Relaxed structures from a DFT study of these cases:
- N on Si's site with added H near the interface of pseudomorphic Si0.75Ge0.25 on Si(001)
- N on Si's site near the interface of pseudomorphic Si0.75Ge0.25 on Si(001)

They can include metastable forms and reference structures, such as a clean host or a free molecule. Learned potentials proposed many of the starting structures, and made any amorphous part.

A periodic cell (Ge30HNSi209), relaxed in r2SCAN:
241
Lattice="12.174 0 0 0 12.174 0 0 0 32.9198" pbc="T T T"
Si 7.905 0.62 0.693
Si 11.556 1.871 0.701
Si 3.03 3.052 0.719
Si 6.675 4.308 0.695
Ge 10.341 5.496 0.719
Si 1.826 6.705 0.725
Si 5.464 7.946 0.719
Ge 9.116 9.154 0.726
Ge 0.622 10.327 0.705
Si 4.259 11.586 0.73
Ge 0.001 0.047 2.102
Si 3.644 1.242 2.097
Ge 7.303 2.468 2.089
Si 10.965 3.658 2.111
Si 2.401 4.87 2.077
Si 6.101 6.13 2.067
Si 9.747 7.328 2.13
Si 1.228 8.505 2.128
Si 4.851 9.762 2.104
Si 8.46 11.004 2.096
Si 7.904 6.739 3.45
Si 1.842 0.649 3.489
Si 5.46 1.834 3.469
Si 9.155 3.069 3.479
Si 0.593 4.3 3.478
Ge 4.242 5.526 3.452
Si 11.573 7.918 3.492
Si 3.035 9.174 3.492
Si 6.662 10.386 3.48
Ge 10.286 11.602 3.507
Si 7.289 8.546 4.806
Si 10.949 9.739 4.831
Si 2.459 11.025 4.849
Si 6.081 0.049 4.852
Si 9.711 1.294 4.897
Ge 1.185 2.469 4.908
Ge 4.861 3.659 4.894
Ge 8.522 4.91 4.868
Si 12.169 6.1 4.879
Si 3.604 7.349 4.857
Si 7.881 0.711 6.226
Si 1.816 6.711 6.244
Ge 5.471 7.92 6.22
Ge 9.125 9.107 6.226
Ge 0.588 10.416 6.213
Si 4.256 11.692 6.227
Si 11.494 1.875 6.315
Si 3.022 3.087 6.305
Si 6.696 4.295 6.282
Si 10.366 5.495 6.275
Si 1.166 8.546 7.559
Ge 4.868 9.841 7.585
Ge 8.549 11.046 7.585
Si 12.156 0.063 7.657
Si 3.671 1.303 7.682
Si 7.292 2.495 7.656
Si 10.902 3.7 7.706
Si 2.427 4.906 7.653
Si 6.069 6.091 7.65
Si 9.705 7.268 7.653
Ge 2.954 9.224 8.941
Si 6.709 10.466 8.941
Si 1.82 0.672 8.997
Si 0.601 4.293 9.018
Si 4.258 5.491 9.028
Si 7.88 6.685 9.02
Ge 11.55 7.938 9.018
Si 10.362 11.607 9.041
Si 5.493 1.98 9.073
Si 9.05 3.106 9.1
Ge 3.587 7.365 10.325
Ge 7.315 8.632 10.283
Ge 6.108 0.085 10.38
Si 9.72 1.245 10.392
Si 1.245 2.481 10.372
Si 0.038 6.097 10.403
Si 10.926 9.773 10.428
Si 2.352 11.024 10.37
Si 4.912 3.787 10.542
Si 8.38 4.926 10.522
Si 5.42 8.122 11.578
Ge 10.338 5.506 11.745
Ge 4.196 11.643 11.743
Si 7.949 0.627 11.798
Ge 11.596 1.802 11.759
Si 3.043 3.079 11.767
Si 1.839 6.689 11.795
Si 9.097 9.144 11.78
Si 0.594 10.34 11.77
Si 6.646 4.404 12.154
H 5.847 6.953 12.352
Si 2.632 4.919 13.149
Si 9.522 7.252 13.131
Si 1.175 8.499 13.124
Ge 4.824 9.779 13.145
Si 3.619 1.271 13.157
Si 7.363 2.425 13.186
Ge 11.03 3.673 13.194
Si 8.511 10.953 13.159
Si 0.01 12.127 13.166
N 6.294 5.452 13.63
Si 4.65 5.38 14.433
Si 7.654 6.389 14.426
Si 1.844 0.546 14.513
Si 0.774 4.274 14.512
Ge 11.448 7.877 14.488
Si 3.007 9.056 14.521
Si 6.706 10.289 14.528
Si 10.354 11.514 14.514
Ge 5.509 1.761 14.553
Si 9.169 3.023 14.566
Si 3.785 7.212 15.786
Si 7.25 8.364 15.785
Ge 9.748 1.163 15.924
Ge 1.257 2.396 15.908
Si 4.917 3.607 15.947
Si 8.535 4.812 15.928
Ge 0.037 6.044 15.908
Si 10.932 9.717 15.906
Si 2.439 10.893 15.886
Si 6.095 12.072 15.931
Si 1.942 6.649 17.212
Si 9.089 9.025 17.19
Si 7.891 0.54 17.298
Si 11.586 1.791 17.307
Si 3.093 3.014 17.299
Si 6.729 4.202 17.307
Si 10.355 5.427 17.284
Si 5.489 7.881 17.26
Si 0.61 10.306 17.251
Si 4.252 11.505 17.271
Si 3.675 1.169 18.638
Si 2.462 4.842 18.634
Si 6.103 6.051 18.63
Si 9.749 7.264 18.617
Si 1.273 8.473 18.586
Si 4.876 9.694 18.636
Si 8.509 10.86 18.601
Si 0.018 12.124 18.636
Si 7.317 2.374 18.663
Si 10.962 3.611 18.652
Si 1.84 0.572 19.997
Si 5.487 1.781 20.015
Si 9.142 2.996 20.013
Si 0.625 4.237 19.991
Si 4.28 5.449 20.002
Si 7.927 6.663 19.992
Si 11.6 7.873 19.953
Si 3.054 9.096 19.996
Si 6.7 10.302 19.998
Si 10.346 11.501 19.966
Si 9.748 1.158 21.349
Si 0.01 6.061 21.348
Si 10.981 9.694 21.335
Si 1.229 2.405 21.351
Si 4.878 3.62 21.363
Si 8.529 4.836 21.358
Si 3.662 7.274 21.362
Si 7.315 8.483 21.362
Si 2.449 10.924 21.36
Si 6.1 12.13 21.366
Si 7.924 0.574 22.723
Si 11.572 1.792 22.709
Si 3.048 3.019 22.721
Si 6.703 4.234 22.723
Si 10.356 5.454 22.713
Si 1.831 6.673 22.718
Si 5.486 7.886 22.724
Si 9.149 9.099 22.709
Si 0.616 10.322 22.714
Si 4.27 11.535 22.725
Si 3.659 1.195 24.081
Si 7.314 2.407 24.081
Si 10.962 3.625 24.072
Si 2.437 4.848 24.081
Si 6.093 6.062 24.086
Si 9.748 7.279 24.08
Si 1.223 8.501 24.082
Si 4.879 9.714 24.087
Si 8.537 10.926 24.081
Si 0.009 12.15 24.08
Si 1.831 0.595 25.444
Si 5.484 1.809 25.443
Si 9.136 3.027 25.442
Si 0.609 4.244 25.441
Si 4.262 5.462 25.444
Si 7.919 6.679 25.444
Si 11.569 7.898 25.445
Si 3.047 9.116 25.445
Si 6.705 10.329 25.444
Si 10.356 11.551 25.446
Si 9.744 1.206 26.81
Si 1.22 2.424 26.807
Si 4.872 3.638 26.805
Si 8.524 4.854 26.807
Si 0.001 6.073 26.807
Si 3.654 7.292 26.805
Si 7.311 8.507 26.808
Si 10.962 9.727 26.809
Si 2.44 10.946 26.806
Si 6.091 12.159 26.806
Si 7.911 0.605 28.17
Si 11.568 1.826 28.174
Si 3.045 3.041 28.169
Si 6.693 4.254 28.17
Si 10.345 5.471 28.17
Si 1.826 6.693 28.168
Si 5.479 7.906 28.165
Si 9.132 9.129 28.172
Si 0.613 10.345 28.169
Si 4.262 11.561 28.171
Si 0.005 0 29.532
Si 3.652 1.219 29.535
Si 7.298 2.43 29.535
Si 10.957 3.653 29.541
Si 2.437 4.871 29.531
Si 6.079 6.083 29.53
Si 9.735 7.301 29.529
Si 1.222 8.523 29.532
Si 4.872 9.733 29.527
Si 8.52 10.959 29.536
Si 1.826 0.616 30.9
Si 5.47 1.835 30.905
Si 9.122 3.047 30.896
Si 0.614 4.273 30.898
Si 4.253 5.488 30.903
Si 7.9 6.705 30.889
Si 11.562 7.917 30.884
Si 3.051 9.132 30.896
Si 6.688 10.357 30.895
Si 10.349 11.58 30.892
Si 8.494 4.878 32.244
Si 10.95 9.746 32.231
Si 6.077 0.008 32.267
Si 9.738 1.228 32.265
Si 1.216 2.447 32.262
Si 4.853 3.664 32.27
Si 0.02 6.111 32.254
Si 3.647 7.314 32.276
Si 7.273 8.526 32.252
Si 2.468 10.97 32.251

A periodic cell (Ge30HNSi209), relaxed in r2SCAN:
241
Lattice="12.174 0 0 0 12.174 0 0 0 32.9198" pbc="T T T"
Si 7.928 0.6 0.699
Si 11.575 1.858 0.701
Si 3.049 3.035 0.718
Si 6.691 4.288 0.698
Ge 10.355 5.48 0.723
Si 1.841 6.692 0.719
Si 5.479 7.93 0.715
Ge 9.131 9.139 0.723
Ge 0.638 10.314 0.699
Si 4.279 11.568 0.722
Ge 0.029 0.032 2.099
Si 3.675 1.22 2.091
Ge 7.325 2.446 2.094
Si 10.985 3.639 2.115
Si 2.424 4.857 2.069
Si 6.121 6.113 2.064
Si 9.767 7.316 2.13
Si 1.25 8.492 2.121
Si 4.873 9.745 2.099
Si 8.493 10.983 2.104
Ge 4.266 5.504 3.449
Si 7.928 6.715 3.448
Si 1.881 0.615 3.48
Si 5.486 1.802 3.474
Si 9.181 3.034 3.486
Si 0.624 4.281 3.469
Si 11.601 7.904 3.487
Si 3.06 9.151 3.487
Si 6.688 10.36 3.475
Ge 10.331 11.572 3.517
Si 7.32 8.525 4.802
Si 6.106 0.009 4.859
Si 9.742 1.253 4.909
Ge 1.234 2.442 4.879
Ge 4.89 3.634 4.887
Ge 8.554 4.883 4.864
Si 0.031 6.087 4.864
Si 3.636 7.328 4.854
Si 11.013 9.717 4.853
Si 2.493 10.993 4.855
Si 7.905 0.651 6.239
Si 1.848 6.69 6.239
Ge 5.505 7.896 6.217
Ge 9.165 9.092 6.21
Si 4.286 11.642 6.242
Si 11.564 1.829 6.281
Si 3.055 3.056 6.297
Si 6.728 4.261 6.274
Si 10.41 5.471 6.254
Ge 0.662 10.366 6.265
Si 7.318 2.45 7.641
Si 10.993 3.66 7.642
Si 2.45 4.882 7.631
Si 6.111 6.065 7.636
Si 9.766 7.262 7.617
Si 1.269 8.492 7.63
Ge 4.904 9.793 7.619
Ge 8.572 10.988 7.621
Si 0.033 0.039 7.665
Si 3.694 1.264 7.671
Si 1.868 0.633 9.02
Si 9.159 3.029 8.988
Si 0.643 4.265 9.013
Si 4.284 5.449 8.99
Si 7.947 6.673 8.967
Ge 11.591 7.92 9.018
Si 6.732 10.393 9
Si 10.399 11.592 9.038
Si 5.514 1.915 9.058
Ge 3.081 9.115 9.074
Si 8.537 4.85 10.33
Ge 6.128 0.041 10.4
Si 9.747 1.231 10.384
Si 1.287 2.46 10.384
Si 0.076 6.08 10.393
Ge 7.332 8.54 10.359
Si 10.98 9.774 10.413
Si 2.409 10.974 10.397
Si 4.897 3.738 10.474
Ge 3.742 7.203 10.5
Ge 10.36 5.533 11.732
Si 7.933 0.724 11.799
Ge 11.607 1.812 11.757
Si 3.066 3.058 11.805
Si 6.733 4.484 11.823
Si 1.845 6.632 11.835
Si 9.152 9.204 11.771
Si 0.627 10.339 11.781
Ge 4.263 11.499 11.787
Si 5.663 7.693 11.879
H 7.669 6.576 11.98
N 6.855 6.304 12.559
Si 9.714 7.37 13.145
Si 1.254 8.509 13.125
Si 8.514 11.026 13.146
Si 3.638 1.199 13.156
Si 7.281 2.579 13.16
Ge 10.964 3.676 13.183
Si 2.511 4.861 13.234
Ge 4.922 9.581 13.216
Si 0.016 12.137 13.165
Si 7.754 6.653 14.3
Si 1.832 0.567 14.52
Si 9.097 3.074 14.537
Si 0.658 4.257 14.53
Si 4.408 5.537 14.464
Ge 11.568 7.945 14.521
Si 6.728 10.373 14.548
Si 10.348 11.562 14.512
Ge 5.456 1.867 14.552
Si 3.021 9.061 14.577
Si 8.399 4.904 15.812
Si 7.232 8.457 15.802
Ge 9.7 1.216 15.907
Ge 1.213 2.408 15.919
Si 4.802 3.731 15.904
Ge 12.165 6.058 15.931
Si 3.619 7.218 15.898
Si 10.922 9.766 15.913
Si 2.422 10.924 15.892
Si 6.062 12.164 15.915
Si 10.241 5.484 17.223
Si 5.432 7.901 17.236
Si 9.077 9.071 17.205
Si 7.858 0.586 17.294
Si 11.535 1.823 17.304
Si 3.05 3.048 17.3
Si 6.644 4.261 17.252
Si 1.827 6.693 17.314
Si 0.586 10.35 17.267
Si 4.231 11.553 17.266
Si 3.634 1.207 18.638
Si 7.272 2.439 18.624
Si 10.892 3.666 18.611
Si 6.063 6.091 18.62
Si 9.704 7.297 18.619
Si 1.192 8.526 18.64
Si 4.849 9.724 18.618
Si 8.479 10.907 18.602
Si 12.15 12.165 18.643
Si 2.409 4.86 18.659
Si 1.805 0.604 19.999
Si 5.457 1.822 19.997
Si 9.095 3.035 19.993
Si 0.559 4.265 19.984
Si 4.245 5.478 19.999
Si 7.883 6.693 19.991
Si 11.534 7.907 19.986
Si 3.024 9.13 19.993
Si 6.667 10.331 19.99
Si 10.311 11.532 19.974
Si 9.711 1.198 21.339
Si 1.183 2.436 21.346
Si 4.851 3.65 21.359
Si 8.497 4.866 21.354
Si 12.146 6.087 21.355
Si 3.633 7.304 21.358
Si 7.281 8.514 21.36
Si 10.929 9.727 21.355
Si 2.418 10.953 21.36
Si 6.073 12.167 21.351
Si 7.896 0.599 22.716
Si 11.538 1.812 22.708
Si 3.015 3.046 22.709
Si 6.677 4.256 22.721
Si 10.325 5.474 22.717
Si 1.805 6.694 22.715
Si 5.458 7.91 22.723
Si 9.108 9.124 22.723
Si 0.588 10.34 22.714
Si 4.246 11.564 22.717
Si 3.635 1.22 24.073
Si 7.292 2.429 24.079
Si 10.938 3.644 24.074
Si 2.417 4.869 24.078
Si 6.072 6.084 24.083
Si 9.723 7.299 24.084
Si 1.2 8.519 24.08
Si 4.857 9.74 24.082
Si 8.508 10.953 24.085
Si 12.157 12.169 24.077
Si 1.812 0.608 25.438
Si 5.463 1.824 25.438
Si 9.118 3.038 25.443
Si 0.593 4.257 25.439
Si 4.246 5.475 25.441
Si 7.9 6.691 25.446
Si 11.551 7.909 25.444
Si 3.03 9.131 25.44
Si 6.683 10.345 25.446
Si 10.336 11.563 25.446
Si 6.076 0.001 26.805
Si 9.733 1.217 26.81
Si 1.21 2.436 26.805
Si 4.862 3.65 26.803
Si 8.512 4.864 26.807
Si 12.164 6.084 26.806
Si 3.643 7.305 26.801
Si 7.299 8.52 26.807
Si 10.95 9.738 26.808
Si 2.427 10.959 26.802
Si 7.904 0.608 28.168
Si 11.563 1.829 28.172
Si 3.04 3.044 28.167
Si 6.687 4.256 28.169
Si 10.339 5.473 28.169
Si 1.821 6.697 28.165
Si 5.472 7.909 28.163
Si 9.125 9.131 28.171
Si 0.606 10.349 28.166
Si 4.253 11.567 28.169
Si 0.006 0.003 29.53
Si 3.653 1.222 29.535
Si 7.3 2.433 29.535
Si 10.958 3.655 29.541
Si 2.438 4.874 29.529
Si 6.079 6.085 29.529
Si 9.734 7.301 29.528
Si 1.221 8.525 29.529
Si 4.872 9.737 29.523
Si 8.521 10.961 29.533
Si 1.831 0.611 30.897
Si 5.478 1.827 30.906
Si 9.127 3.041 30.897
Si 0.619 4.268 30.896
Si 4.259 5.481 30.901
Si 7.905 6.697 30.888
Si 11.566 7.91 30.882
Si 3.055 9.127 30.892
Si 6.693 10.351 30.892
Si 10.354 11.575 30.89
Si 8.504 4.87 32.246
Si 7.283 8.519 32.249
Si 10.961 9.739 32.228
Si 2.48 10.964 32.246
Si 9.751 1.221 32.266
Si 1.228 2.441 32.261
Si 4.866 3.656 32.269
Si 0.028 6.103 32.253
Si 3.658 7.308 32.271
Si 6.096 12.173 32.266

A periodic cell (Ge30HNSi209), relaxed in r2SCAN:
241
Lattice="12.174 0 0 0 12.174 0 0 0 32.9198" pbc="T T T"
Si 7.926 0.578 0.702
Si 11.571 1.836 0.705
Si 3.044 3.013 0.721
Si 6.687 4.266 0.7
Ge 10.349 5.454 0.729
Si 1.834 6.664 0.712
Si 5.477 7.904 0.709
Ge 9.13 9.114 0.72
Ge 0.637 10.291 0.697
Si 4.28 11.544 0.718
Ge 0.026 0.004 2.098
Si 3.674 1.19 2.087
Ge 7.317 2.42 2.098
Si 10.973 3.608 2.124
Si 2.412 4.831 2.07
Si 6.112 6.087 2.064
Si 9.759 7.29 2.132
Si 1.235 8.456 2.112
Si 4.866 9.713 2.09
Si 8.49 10.951 2.102
Ge 4.257 5.468 3.448
Si 7.92 6.681 3.448
Si 1.885 0.577 3.475
Si 5.48 1.764 3.478
Si 9.169 2.99 3.5
Si 0.612 4.253 3.474
Si 11.592 7.87 3.492
Si 3.05 9.097 3.467
Si 6.683 10.317 3.466
Ge 10.332 11.528 3.514
Si 7.307 8.485 4.806
Si 2.476 10.926 4.827
Si 6.098 12.131 4.849
Si 9.73 1.191 4.913
Ge 1.236 2.405 4.867
Ge 4.878 3.597 4.888
Ge 8.543 4.849 4.866
Si 0.015 6.056 4.877
Si 3.624 7.287 4.853
Si 11.001 9.675 4.865
Si 7.896 0.562 6.245
Si 1.84 6.653 6.246
Ge 5.493 7.843 6.22
Ge 9.146 9.045 6.221
Si 4.269 11.548 6.202
Si 11.569 1.777 6.257
Si 3.044 3.021 6.302
Si 6.718 4.216 6.272
Si 10.39 5.437 6.268
Ge 0.663 10.316 6.266
Si 3.651 1.157 7.595
Si 7.32 2.382 7.602
Si 11.005 3.603 7.611
Si 6.095 6.015 7.644
Si 9.727 7.223 7.644
Si 1.266 8.449 7.649
Ge 4.895 9.731 7.63
Si 2.448 4.857 7.653
Ge 8.524 10.896 7.678
Si 0.018 12.165 7.654
Si 5.484 1.746 8.923
Si 9.182 2.95 8.934
Si 1.848 0.597 9.006
Si 0.621 4.242 9.015
Si 4.288 5.409 9.024
Si 7.911 6.605 9.007
Ge 11.57 7.888 9.016
Si 10.392 11.533 9.029
Ge 3.084 9.068 9.1
Si 6.693 10.229 9.09
Si 4.871 3.524 10.295
Si 8.564 4.749 10.263
Si 9.759 1.175 10.363
Si 1.28 2.44 10.376
Si 0.016 6.054 10.403
Si 10.96 9.732 10.421
Si 2.39 10.953 10.396
Ge 6.128 12.141 10.379
Ge 7.263 8.357 10.537
Ge 3.766 7.183 10.572
Si 6.77 4.026 11.536
Ge 11.604 1.8 11.746
Ge 10.291 5.491 11.735
Si 7.975 0.571 11.77
Si 3.085 3.071 11.759
Si 1.795 6.672 11.805
Si 9.137 9.138 11.783
Si 0.601 10.337 11.783
Ge 4.222 11.587 11.771
Si 5.534 7.73 12.194
H 6.386 5.211 12.319
Si 7.376 2.399 13.088
Si 2.621 4.948 13.147
Si 9.512 7.284 13.136
Si 1.168 8.511 13.143
Si 3.629 1.262 13.154
Ge 11.026 3.688 13.175
Ge 4.835 9.749 13.232
Si 8.521 10.943 13.159
Si 0.01 12.144 13.166
N 5.885 6.683 13.65
Si 4.508 5.783 14.447
Si 7.527 6.797 14.445
Si 1.826 0.615 14.514
Ge 5.503 1.9 14.503
Si 9.111 3.122 14.503
Si 0.753 4.323 14.505
Ge 11.426 7.928 14.499
Si 10.337 11.583 14.513
Si 2.948 9.153 14.578
Si 6.697 10.424 14.573
Si 4.936 3.835 15.811
Si 8.388 4.968 15.791
Si 6.076 0.058 15.927
Ge 9.71 1.27 15.893
Ge 1.239 2.468 15.903
Ge 0.001 6.099 15.908
Si 3.63 7.374 15.936
Si 7.271 8.599 15.932
Si 10.917 9.793 15.914
Si 2.404 10.998 15.914
Si 3.112 3.158 17.213
Si 10.249 5.52 17.201
Si 7.879 0.646 17.302
Si 11.551 1.879 17.289
Si 6.694 4.312 17.276
Si 1.829 6.744 17.302
Si 5.452 7.992 17.296
Si 9.112 9.173 17.282
Si 0.578 10.395 17.269
Si 4.242 11.612 17.265
Si 12.155 0.046 18.637
Si 3.667 1.301 18.592
Si 7.291 2.483 18.643
Si 10.899 3.712 18.603
Si 2.435 4.912 18.635
Si 6.073 6.143 18.631
Si 9.722 7.335 18.618
Si 1.206 8.577 18.639
Si 8.502 10.994 18.649
Si 4.849 9.806 18.658
Si 1.829 0.673 19.962
Si 5.469 1.868 20
Si 9.115 3.08 20.003
Si 0.578 4.306 19.962
Si 4.255 5.521 20.001
Si 7.902 6.735 19.995
Si 11.551 7.943 19.985
Si 3.026 9.181 20.008
Si 6.682 10.39 20.014
Si 10.335 11.602 20.002
Si 1.193 2.479 21.335
Si 12.167 6.12 21.349
Si 2.426 11.018 21.348
Si 6.077 0.043 21.367
Si 9.726 1.252 21.363
Si 4.859 3.691 21.361
Si 8.509 4.907 21.36
Si 3.642 7.346 21.36
Si 7.295 8.555 21.364
Si 10.944 9.768 21.353
Si 7.905 0.639 22.727
Si 11.558 1.854 22.715
Si 3.024 3.077 22.708
Si 6.687 4.289 22.724
Si 10.343 5.506 22.715
Si 1.817 6.724 22.717
Si 5.47 7.941 22.724
Si 9.124 9.158 22.723
Si 0.601 10.384 22.709
Si 4.251 11.6 22.722
Si 12.164 0.026 24.08
Si 3.637 1.25 24.078
Si 7.297 2.461 24.087
Si 10.95 3.677 24.08
Si 2.425 4.896 24.08
Si 6.079 6.112 24.085
Si 9.735 7.327 24.081
Si 1.211 8.553 24.074
Si 4.861 9.767 24.081
Si 8.515 10.982 24.086
Si 1.818 0.627 25.443
Si 5.468 1.844 25.441
Si 9.127 3.06 25.445
Si 0.604 4.279 25.444
Si 4.255 5.493 25.443
Si 7.912 6.71 25.444
Si 11.563 7.933 25.441
Si 3.038 9.149 25.441
Si 6.69 10.364 25.445
Si 10.343 11.584 25.447
Si 6.078 0.015 26.805
Si 9.735 1.233 26.811
Si 1.213 2.451 26.808
Si 4.864 3.665 26.806
Si 8.517 4.88 26.809
Si 12.17 6.103 26.807
Si 3.647 7.318 26.802
Si 7.303 8.534 26.805
Si 10.954 9.754 26.807
Si 2.43 10.972 26.805
Si 7.907 0.614 28.169
Si 11.565 1.834 28.173
Si 3.044 3.049 28.17
Si 6.692 4.262 28.17
Si 10.346 5.48 28.169
Si 1.827 6.702 28.167
Si 5.478 7.914 28.162
Si 9.13 9.137 28.169
Si 0.61 10.354 28.168
Si 4.257 11.571 28.17
Si 0.005 0.003 29.531
Si 3.653 1.222 29.537
Si 7.299 2.434 29.537
Si 10.956 3.655 29.54
Si 2.436 4.874 29.53
Si 6.079 6.085 29.529
Si 9.734 7.303 29.528
Si 1.221 8.525 29.531
Si 4.873 9.736 29.523
Si 8.521 10.962 29.532
Si 1.831 0.602 30.898
Si 5.479 1.819 30.908
Si 9.128 3.033 30.898
Si 0.618 4.256 30.896
Si 4.259 5.471 30.901
Si 7.906 6.688 30.887
Si 11.566 7.9 30.883
Si 3.057 9.118 30.89
Si 6.696 10.341 30.89
Si 10.354 11.567 30.89
Si 8.499 4.856 32.247
Si 7.281 8.504 32.247
Si 10.958 9.726 32.227
Si 2.478 10.95 32.245
Si 9.748 1.208 32.268
Si 1.224 2.427 32.263
Si 4.861 3.643 32.271
Si 0.019 6.084 32.252
Si 3.652 7.293 32.269
Si 6.096 12.159 32.265
